{"formula": "BPSG dielectric containing three boron and two phosphorus atoms per 14 silicon atoms (represented by Si28B6P4O75)", "case": "one NH3 molecule, at the bottleneck of one simulation cell, in a ring of 8 Si, 3 B, 1 P and 12 O atoms, centered 2.08 Å from the nearest atom of the unperturbed glass, shortest contact H–O 1.91 Å", "xc": "r2SCAN+rVV10", "remark": "not checked against measurements; the glass is a bond-switching model; a lower path may be missing; a structure isn't fully relaxed", "diffusion activation energy E_D (maximum along the most favourable pathway through the glass, measured from the most stable site) [eV]": 1.52}
{"formula": "amorphous In-Ga oxide (In:Ga = 3:1)", "case": "O atom (bonded to 2 In and 1 Ga; 3.46 Å from the defect) at interstitial H (charge -1; as a hydroxyl; nearest metals In at 2.6 Å, Ga at 2.6 Å, In at 2.8 Å, In at 2.8 Å and In at 3.1 Å)", "xc": "DFT-r2SCAN", "remark": "not checked against measurements; a learned potential made the glass; it may ionize in a larger cell; metals trap two of the electrons, and in HSE06 such forms are almost never as stable as charge +1; includes a lasting rearrangement of the glass; without the cell's charged background, about 0.2 eV higher per unit of positive charge; with the core hole its sign may differ", "ΔE_B(O 1s, initial state) with respect to the pristine-film O average [eV]": -0.64, "O 1s binding energy shift in the initial-state approximation, relative to the same atom without the defect [eV]": -0.33}
{"formula": "reaction Mo(N(CH3)2)4(NH2)* → Mo(N(CH3)2)4(NH)* + H* on Mo/N-terminated β-Mo2N(001)", "xc": "harmonic transition-state theory on r2SCAN+rVV10//rev-vdW-DF2", "remark": "the same calculation in rev-vdW-DF2 missed its lab check on barriers", "lg(k_rev/s⁻¹) at 300 °C, site-normalised, unit coverages": -1.8}
{"formula": "low-density a-InGaZnO4 (ρ = 5.53 g/cm³)", "case": "O atom (bonded to 1 Ga and 2 Zn; 3.72 Å from the defect) at interstitial H (charge +1; as a hydroxyl; nearest metals In at 2.6 Å, In at 2.6 Å, Zn at 2.8 Å, Ga at 3.0 Å and Ga at 3.0 Å)", "xc": "HSE06 on r2SCAN geometries", "remark": "such values missed their lab check; a learned potential made the glass", "C_Q(¹⁷O) [MHz]": 5.52}
{"formula": "gaseous PtHMe(cod)", "case": "cod: 1,5-cyclooctadiene", "xc": "PBE0-D3(BJ)", "R(Pt-H), central atom-ligand [Å]": 1.582, "shortest Pt-C distance, centre to ligand [Å]": 2.051, "d_max(Pt-C), center to ligand [Å]": 2.251, "q_IAO of the central Pt [e]": 0.64, "QTAIM atomic charge q(Pt) at the central atom [e]": 0.31}
{"formula": "Sc- and Nb-codoped o-HfO2 (Pca2₁), Sc at 12.5% and Nb at 12.5% of the cation sublattice", "case": "unstressed, one Hf24Sc4Nb4O64 special quasi-random structure, single-domain, long axis labelled 1, positive 3 along the polarization relative to the fluorite parent phase", "xc": "r2SCAN+rVV10", "remark": "not checked against measurements", "C11 [GPa]": 377, "C22 [GPa]": 400, "C33 [GPa]": 392, "C23 [GPa]": 127, "C13 [GPa]": 105, "C12 [GPa]": 141}
{"formula": "zircon-type HfSiO4", "case": "point defect V_O, charge +1, spin 1/2, about Cs symmetry, nucleus: O with 1 Si at 1.61 Å and 2 Hf at 2.13 to 2.29 Å, 1.61 Å from the atom with the most spin, mean of 2 alike", "xc": "DD-PBE0 on HSE06 geometries", "remark": "this charge is never the stable one", "¹⁷O hyperfine coupling (A_xx + A_yy + A_zz)/3 [MHz]": -30.1, "electron–nuclear dipolar coupling constant T for ¹⁷O (A∥ = A_iso + 2T) [MHz]": -9.30, "nuclear quadrupole coupling constant of ¹⁷O [MHz]": -3.11, "N↑ − N↓ in the atom's Voronoi cell [electrons]": 0.054}
{"formula": "isolated O⁰–Ir⁰ atom pair", "case": "lowest-energy state found, with respect to the isolated atoms", "xc": "scalar-relativistic CCSD(T)", "remark": "not checked against measurements; lacks spin-orbit coupling, which matters here", "interatomic potential at 1.4 Å [eV]": -1.361, "interatomic potential at 1.5 Å [eV]": -3.564}